Simulation summary

SevenNet-l3i5 (machine-learned potential) run on GeCSi8 in P1 finished: energy of mixing ΔE_mix (reference states: GeSi4 and CSi4, both in space group Cm) = 57.95 meV per atom